Simulation summary

We ran r2SCAN on HSE06 geometries on the (F(N)–V(Ga)) defect complex in wurtzite gallium nitride (charge 0, spin 1/2, about C1 symmetry, nucleus: Ga with 4 N at 1.92 to 1.96 Å, 1.92 Å from the atom with the most spin) and found that its quadrupole coupling eQVzz/h of ⁶⁹Ga is 13.6 MHz and its net spin on the atom (in its Voronoi cell) is -0.007 electrons.